DFT results

Task: estimate the PBEsol result for Si2GeSb4 (P2_1/m, #11).
Answer: formation energy from the elements 0.3 eV atom⁻¹

Task: estimate the PBE result for PTaO4 (Cmcm) (on the lattice of PVO4).
Answer: average nearest-neighbor distance ⟨dNN⟩ 1.624 angstrom and average nearest-neighbor distance at the 6-coordinate Ta site 2.112 angstrom

Task: estimate the PBE+D3(BJ) result for ordered AlTe0.5Se0.5 (R3m, #160) (remark: without LO-TO splitting).
Answer: highest phonon wavenumber at q = 0 (without LO–TO splitting) 447 cm⁻¹

Task: estimate the CHGNet 0.3.0 (machine-learned potential) result for Pb2ZrTiO6 (P4mm) (+1% uniaxial strain along [110]).
Answer: V/N 14 Å^3/atom

Task: estimate the r2SCAN result for Sn2Ge3SSe4 (Cm) (-0.5% biaxial strain in the (001) plane).
Answer: energy relative to the unstrained structure 0.450 meV per atom and ⟨σ∥⟩ (tension positive) -0.525 GPa

Task: estimate the HSE06@PBE result for PdK2Br4 (P4/mmm, #123) (at the lattice parameters of K2PdCl4).
Answer: theoretical smallest direct gap 2.394 eV

Task: estimate the LDA result for WTiO5 (I4mm, #107) (at p = 12 GPa).
Answer: V/N 16 Å^3/atom

Q: What does PBE+D3(BJ) give for WSeTe (P6_3mc, #186)?
A: The V/N is 22 Å^3/atom.

Task: estimate the optB88-vdW result for NaLaPd10 (P6/mmm).
Answer: average DOS within approximately ±0.4 eV of the Fermi level 0.823 states/eV per atom

Task: estimate the GLLB-SC result for wurtzite CdS (P6_3mc, #186) (+1% uniaxial deformation along [11-20]).
Answer: theoretical band gap 2.4 eV
When unstrained CdS (P63mc) is measured, the band gap is 2.4 eV (bulk).

Task: estimate the r2SCAN result for Cd2Cu2N (P4/mmm, #123).
Answer: theoretical band gap 0.0 eV

Q: What does LAK give for CoCO3 (R-3c)?
A: The largest local spin magnetic moment μ_spin is 2.707 μB.

Task: estimate the HSE06@PBE result for ZnMg5S6 (Cmmm, #65).
Answer: theoretical smallest direct gap 2.509 eV

Q: What does PBE give for ordered Ge0.25Si0.75O2 (C2, #5) ((001) plane strained biaxially by -1%)?
A: The V/N is 15 Å^3/atom.

Task: estimate the PBEsol result for O2-CoLiO2 ((0001) plane strained biaxially by -0.75%) (remark: doubtful).
Answer: average high-frequency dielectric constant 8.752 and direction-averaged n(0) 2.958

Q: What does rSCAN give for Mo2W2Nb (Fmm2, #42) ((001) plane strained biaxially by -0.75%)?
A: The average DOS within approximately ±0.2 eV of the Fermi level is 0.444 states/eV per atom.